ZrMgSc2As4 in I4/mmm (pair: Mg Zr) was studied in a learned potential, in random cells that it relaxed and DFT didn't, where its ordering energy ΔE_ord from a machine-learned interatomic potential, in cells optimised with that potential and not with DFT equals 4 meV/atom.